Within CCSD(T)//ωB97X-D3(BJ), gaseous GaHMe (name: hydrido(methyl)gallium) (remark: not checked against measurements) is found to have a first vertical ionization energy of 7.42 eV, an adiabatic IP of 6.44 eV, a vertical electron affinity (VEA) of 0.67 eV, an adiabatic electron affinity (EA_a) of 1.07 eV and a vertical detachment energy of the anion of 1.40 eV.

Within B2GP-PLYP-D3(BJ)//ωB97X-D3(BJ), gaseous ZrCp(NMe2)2 (name: (cyclopentadienyl)bis(dimethylamido)zirconium) (remark: not checked against measurements) is found to have a first vertical ionization energy of 5.29 eV and an adiabatic IP of 5.14 eV.

gaseous CrS2 (name: chromium disulfide) was studied in B2GP-PLYP-D3(BJ)//ωB97X-D3(BJ) (remark: not checked against measurements; an electronic state is unsure), where its first vertical ionization energy equals 8.41 eV and its adiabatic ionisation energy to the rearranged cation equals 6.11 eV.

gaseous TaFCl2 (name: dichlorofluorotantalum) was studied in r2SCAN-D4//ωB97X-D3(BJ) (remark: not checked against measurements; a ground state's spin is unsure), where its first vertical ionization energy equals 7.77 eV, its adiabatic IP equals 7.66 eV, its vertical electron affinity (VEA) equals 0.89 eV and its adiabatic electron affinity (EA_a) equals 1.06 eV.